Computed values

Compound, Symmetry, System, Functional, Remark, Result
zinc-blende aluminum phosphide, #216, "(111) biaxial strain, ε = -0.8%", GGA-PBEsol, -, "energy relative to the unstrained cell 1.561 meV/atom; mean in-plane stress, positive in tension -1.530 GPa"
InGa₃PSb₂As, #25, -3% axial strain in the [001] direction, GGA-PBEsol, -, "energy relative to the unstrained cell 4.402 meV/atom; uniaxial stress, positive in tension -1.611 GPa"
beta-lead dioxide, #136, -1.5% axial strain in the [100] direction, DFT-LDA, "doubtful: the cells may differ in a second way, such as a distortion that only some of them made, so their differences needn't come from the stated change", "energy relative to the unstrained cell -0.755 meV/atom; uniaxial stress, positive in tension -0.495 GPa"
27R-SiC, R3m, +0.8% biaxial strain in the (0001) plane, EDIP (force field), -, "energy relative to the unstrained cell 2.081 meV/atom; mean in-plane stress, positive in tension 3.987 GPa"
LaYO4, P1, +4.5% biaxial strain in the (010) plane, r²SCAN, -, "energy relative to the unstrained cell 30.21 meV/atom; mean in-plane stress, positive in tension 6.846 GPa"
rhombohedral BaBiO3, R-3, +2.25% biaxial strain in the (11-20) plane, DFT-LDA, "doubtful: the cells may differ in a second way, such as a distortion that only some of them made, so their differences needn't come from the stated change", energy relative to the unstrained cell 0.399 meV/atom
Cu₂Al₂SeS₃, #5, +1% axial strain in the [010] direction, r²SCAN, -, "energy relative to the unstrained cell 0.383 meV/atom; uniaxial stress, positive in tension 0.644 GPa"
Sb4Se4TeS, P2/m, "-1.5% biaxial strain in the (001) plane, other dimensions held", MACE-MPA-0+D3(BJ) (machine-learned potential), -, "energy relative to the unstrained cell 3.552 meV/atom; mean in-plane stress, positive in tension -1.489 GPa"
WMo₂Se₂Te₄, #156, "(0001) biaxial strain, ε = +1%", DFT-LDA, -, "energy relative to the unstrained cell 2.492 meV/atom; mean in-plane stress, positive in tension 1.791 GPa"
γ-Si3N4, Fd-3m, +3.6% shear strain between [001] and [110], r²SCAN, -, energy relative to the unstrained cell 11.99 meV/atom; shear stress 12.93 GPa
open-framework silicon (Si24), -, "+1% biaxial strain parallel to (010), zero out-of-plane strain", GGA-PBEsol, -, "energy relative to the unstrained cell 2.398 meV/atom; mean in-plane stress, positive in tension 1.806 GPa"
BeHg2ZnTe4, R3m, +2.4% biaxial strain in the (10-10) plane, GGA-PBEsol, -, "energy relative to the unstrained cell 8.216 meV/atom; mean in-plane stress, positive in tension 1.829 GPa"
Ba4SeTe3, Pmmm, -0.8% biaxial strain in the (001) plane, r²SCAN, -, "energy relative to the unstrained cell 1.088 meV/atom; mean in-plane stress, positive in tension -0.515 GPa"
Sr2CaPbTe4, P2/m, +0.5% uniaxial strain along [001], GGA-PBEsol, -, "energy relative to the unstrained cell 0.121 meV/atom; uniaxial stress, positive in tension 0.226 GPa"
gallium antimonide, -, "(111) biaxial strain, ε = +1.6%", PET-OMat-S (machine-learned potential), -, "energy relative to the unstrained cell 4.849 meV/atom; mean in-plane stress, positive in tension 1.531 GPa"
TaNbBi2, Pmm2, -2% biaxial strain in the (010) plane, HISS, -, "energy relative to the unstrained cell 8.244 meV/atom; mean in-plane stress, positive in tension -3.090 GPa"
In₇Sn₂, #162, "(11-20) biaxial strain, ε = -0.8%", r²SCAN, -, "energy relative to the unstrained cell 0.623 meV/atom; mean in-plane stress, positive in tension -0.543 GPa"
BaGa, #166, +1.5% axial strain in the [11-20] direction, GGA-PBEsol, -, "energy relative to the unstrained cell 1.113 meV/atom; uniaxial stress, positive in tension 0.703 GPa"
CrB-type yttrium monosilicide, -, -3% axial strain in the [010] direction, CHGNet 0.3.0 (machine-learned potential), -, "energy relative to the unstrained cell 3.809 meV/atom; uniaxial stress, positive in tension -2.070 GPa"
YHBr₂, #194, "+2.4% biaxial strain parallel to (0001), zero out-of-plane strain", DFT-LDA, -, "energy relative to the unstrained cell 9.381 meV/atom; mean in-plane stress, positive in tension 2.902 GPa"
SrZn₂O₃, #71, "-4.5% biaxial strain parallel to (001), zero out-of-plane strain", rigid-ion Morse (force field), -, "energy relative to the unstrained cell 48.51 meV/atom; mean in-plane stress, positive in tension -16.29 GPa"
CsK₂ScP₂O₈, #164, +1.2% axial strain in the [11-20] direction, GGA-PBEsol, -, "energy relative to the unstrained cell 0.836 meV/atom; uniaxial stress, positive in tension 1.535 GPa"
AgSnSb, #216, "+2.25% [001] uniaxial strain, lateral dimensions fixed", PBEsol+D3(BJ), -, "energy relative to the unstrained cell 3.455 meV/atom; uniaxial stress, positive in tension 2.104 GPa"
LiSnAs, #166, "(10-10) biaxial strain, ε = -2%", LAK, -, "energy relative to the unstrained cell 3.111 meV/atom; mean in-plane stress, positive in tension -1.070 GPa"
Ge₅SSe₂Te₂, #160, "(0001) biaxial strain, ε = +1%", PET-OMat-S (machine-learned potential), -, "energy relative to the unstrained cell 1.017 meV/atom; mean in-plane stress, positive in tension 0.648 GPa"
Ba₄RhAsBrCl, #10, +1% axial strain in the [010] direction, GGA-PBEsol, -, "energy relative to the unstrained cell 0.417 meV/atom; uniaxial stress, positive in tension 0.390 GPa"
magnesium germanium nitride, #166, -1% axial strain in the [11-20] direction, GGA-PBEsol, -, "energy relative to the unstrained cell 1.212 meV/atom; uniaxial stress, positive in tension -4.200 GPa"
NaBC, #194, "(0001) biaxial strain, ε = -3%", PET-OMat-S (machine-learned potential), -, "energy relative to the unstrained cell 31.86 meV/atom; mean in-plane stress, positive in tension -18.77 GPa"
CdAs2, I4122, -3% biaxial strain in the (001) plane, GGA-PBEsol, -, "energy relative to the unstrained cell 8.912 meV/atom; mean in-plane stress, positive in tension -1.807 GPa"
Si7Ge9, P3m1, +0.8% uniaxial strain along [0001], r2SCAN+SOC, -, "energy relative to the unstrained cell 0.827 meV/atom; uniaxial stress, positive in tension 1.533 GPa"
titanium dioxide(B), #12, under +1.5% shear between [001] and [010], GGA-PBEsol, -, energy relative to the unstrained cell 0.488 meV/atom; shear stress 0.883 GPa
AgAlTe2, I-42d, "+1.6% biaxial strain in the (110) plane, other dimensions held", r2SCAN+D3(BJ), -, "energy relative to the unstrained cell 5.214 meV/atom; mean in-plane stress, positive in tension 1.674 GPa"